{"compound": "Ga7AlP3As5", "space_group": "Cm", "method": "GGA-PBE", "theoretical smallest direct gap [eV]": 0.974}
{"compound": "SiGe", "space_group": "R-3m", "system": "+1.5% [0001] uniaxial strain, lateral dimensions fixed", "method": "LDA", "theoretical smallest direct gap [eV]": 0.931}
{"compound": "Pb3As2O8", "space_group": "C2", "system": "in the unit cell of Pb3V2O8", "method": "PBE+U", "theoretical smallest direct gap [eV]": 3.132}
{"compound": "MoWO6", "space_group": "P4mm", "system": "-3.6% uniaxial strain along [110], other dimensions held", "method": "HSE06@PBE", "remark": "doubtful: the cells may differ in a second way, such as a distortion that only some of them made, so their differences needn't come from the stated change", "theoretical smallest direct gap [eV]": 1.332}
{"compound": "Li2Na3F5", "space_group": "I4/mmm", "method": "HSE06", "theoretical smallest direct gap [eV]": 8.732}
{"compound": "Zn3Hg3Cd2S8", "space_group": "P3m1", "method": "GGA-PBE", "theoretical smallest direct gap [eV]": 0.298}
{"compound": "ZrSnSSe3", "system": "sheet", "method": "HSE06", "remark": "doubtful: the step to a band edge, which was taken from another method's bands, may not hold here", "theoretical smallest direct gap [eV]": 0.799}
{"compound": "InBiO3", "space_group": "R32", "system": "shear strain of +2.25% between the [1-100] and [11-20] directions", "method": "LDA", "theoretical smallest direct gap [eV]": 1.654}
{"compound": "cubic TiPbO3", "method": "WC", "theoretical smallest direct gap [eV]": 1.600}
{"compound": "ilmenite NaBiO3", "space_group": "R-3", "method": "HSE06@PBE", "theoretical smallest direct gap [eV]": 2.521}
{"compound": "HfSSe", "system": "atomically thin sheet, under an in-plane biaxial strain of +2.4%", "method": "HSE06@PBE", "theoretical smallest direct gap [eV]": 2.682}
{"compound": "Cd4SSeTe2", "space_group": "Pm", "method": "HSE06", "theoretical smallest direct gap [eV]": 0.751}
{"compound": "Zn3S2Se", "space_group": "P3m1", "system": "at 6 GPa", "method": "rSCAN", "theoretical smallest direct gap [eV]": 2.452}
{"compound": "4H-SiC", "system": "at 8 GPa", "measured": "SiC (3C, F-43m) at ambient pressure: smallest direct gap = 6.0 eV (298 K)", "method": "r²SCAN", "theoretical smallest direct gap [eV]": 3.819}
{"compound": "CsGeBr3", "space_group": "Pm-3m", "system": "in the unit cell of CsSnBr3", "method": "GGA-PBEsol", "theoretical smallest direct gap [eV]": 1.002}
{"compound": "Al2GaAs3", "space_group": "Imm2", "system": "-1.2% uniaxial strain parallel to [100]", "method": "mBJ", "theoretical smallest direct gap [eV]": 2.296}